Compound; Space group; System; Theory; Result
silicon carbide; P63mc; silicon recoil atom, 4H phase, one MD run in a 192-atom cell at 0 K, primary knock-on atom at one of the nonequivalent lattice sites with 4 carbon neighbours, launched with 61.6 eV roughly 3° from [0001] and 3° from head-on with a bonded atom, its line of flight missing the carbon atom 1.9 Å ahead by 0.1 Å; r2SCAN molecular dynamics; "kinetic energy of the primary knock-on atom at 414.27 fs 0.09 eV; kinetic energy of the primary knock-on atom at 621.47 fs 0.04 eV"
gallium nitride; P63mc; nitrogen recoil atom, B4 (wurtzite) structure, knock-on atom with 4 bonds to Ga, 192-atom box at 0 K, knock-on direction [0.45 -1 0.55 0.56], 32° from aiming at a first neighbour, Ga atom at forward distance 1.6 Å and lateral offset 1.0 Å, one simulation with 15.7 eV initial kinetic energy; r2SCAN molecular dynamics; "kinetic energy of the primary knock-on atom at 294.04 fs 0.09 eV; kinetic energy of the primary knock-on atom at 439.57 fs 0.02 eV"